Calculated properties

crystal  space group  case  functional  remark  result  expt.
InGa3Se3S  P3m1  substitutional arsenic on the selenium site (site 1 of 3), 1 in 12  DFT-HSE06  -  calculated largest gap near EF 0.970 eV; calculated ε(lowest unoccupied) − ε(highest occupied) 0.000 eV  -
HfNbS4  P-3m1  neutral antisite hafnium on the niobium sublattice, 24-atom cell, from the pure elements  DFT (LDA)  doubtful: it includes the strain energy of another functional's geometry  E_form -1.65 eV  -
HgZn5S5Te  P3m1  neutral sulfur vacancy (site 5 of 5), 36-atom cell, from the pure elements  SevenNet-0 (machine-learned potential)  doubtful  E_form 1.32 eV  -
CoCu2  I4/mmm  (110) surface, 3.5 Å film  revPBE  -  magnetization M 0.60 μ_B/atom  -
AlYO3  P3m1  (11-20) surface, 6.6 Å film  SevenNet-0 (machine-learned potential)  -  surface energy γ 0.25 J m-2  -
3R-Ta2CS2  R-3m  isolated sheet, 2 layers  DFT-PBE  -  work function Φ 5.47 eV  -
Ti3Co  Pm-3m  -  RPBE  -  ΔEf 0.00 eV/atom  -
CsBC7  Amm2  neutral cesium vacancy, 36-atom cell, from the pure elements  PW91  doubtful: it includes the strain energy of another functional's geometry  E_form 2.07 eV  -
MgHgSeTe  R3m  (11-20) surface, 4.4 Å film  HSE06@PBE  -  EA 3.30 eV  -
LiZn  Pm-3m  -  PBE+D3(BJ)  doubtful: it includes the strain energy of another functional's geometry  ΔEf -0.18 eV/atom  -
(110) CsCl-type ScRu surface  -  11.3 Å film  DFT-PBEsol  doubtful: it includes the strain energy of another functional's geometry  surface energy γ 2.15 J m-2  -
(100) InGa2Sb3 surface  I-4m2  4.4 Å film  DFT (LDA)  -  mean distance to the closest neighbouring atom 2.619 angstrom; vertical distance between the film's topmost and bottommost nuclei 3.438 angstrom; shortest nearest-neighbor distance 2.582 angstrom  -
CsCdBr3  P63/mmc  substitutional indium on the cadmium site, 1 in 6  DFT-PBEsol  -  energy of substitution 0.82 eV  -
BaZnAsF  P4/nmm  neutral zinc vacancy, 32-atom cell  DFT-r2SCAN  -  average outward displacement of the defect's nearest neighbors -0.006 angstrom; largest displacement of a host atom 0.096 angstrom  -
Sb2SeSTe  P2/m  substitutional aluminum on the antimony site (next to 2 S, 1 Se and 3 Te), 1 in 16  r2SCANh  -  calculated largest gap near EF 1.242 eV; calculated ε(lowest unoccupied) − ε(highest occupied) 1.242 eV  -
CrAsBr  P3m1  -  rev-vdW-DF2  -  calculated energy band gap 0.00 eV  -
hexagonal NbSi2  -  -  DFT-r2SCAN  -  DOS near EF (about ±0.4 eV) 0.304 states/eV per atom  -
spinel CdIn2O4  -  neutral hydrogen interstitial defect, 28-atom cell, from the pure elements  PBE+D3(BJ)  -  E_form 0.48 eV  -
(11-20) Ru4Co3 surface  R-3m  6.5 Å film  DFT-r2SCAN  doubtful: it includes the strain energy of another functional's geometry  surface energy γ 2.60 J m-2  -
(010) LaCu2InO4 surface  C2/m  7.3 Å film  DFT-PBE  -  ionisation energy 4.22 eV  -
Nb2O5  Cmmm  -  DFT-PBE  -  crystallographic density Dx 4.481 g cm⁻³; mean distance to the closest neighbouring atom 1.943 angstrom; lattice constant a 3.851 angstrom; unit-cell parameter b 13.18 angstrom; c 3.881 angstrom; average distance between Nb and its 6 nearest neighbours 2.005 angstrom  Nb2O5 (phase not stated): density = 4.47 g/cm³ (theoretical (fully dense))
HfC  I4/mmm  under +1% of biaxial strain in the (001) plane  DFT-PBEsol  -  lattice constant a 3.289 angstrom; c 4.594 angstrom  -
GeO2  P6422  -  DFT-r2SCAN  -  ΔEf -1.68 eV/atom  GeO2 (phase not stated): formation enthalpy = -580 kJ/mol (298 K)
ordered Zr0.5Ti0.5C  R-3m  -  DFT-PBEsol  -  DOS near EF (about ±0.4 eV) 0.170 states/eV per atom  -